DFT results

Calculations on Mo3CrCN3 [Pm] (at 3 GPa) with SCAN yield a cell volume per atom of 10 Å³/atom.
With DFT-PBE, we obtain for ordered BaZr0.5Ti0.5O3 [P4mm] a unit cell dimension a of 4.151 Å, a length of lattice vector c of 8.245 Å, a theoretical density of 5.957 g/cm^3, an average nearest-neighbor distance ⟨dNN⟩ of 2.196 Å, a minimum distance from Zr to its nearest neighbors of 2.076 Å and a longest Zr bond length in the first coordination shell of 2.203 Å.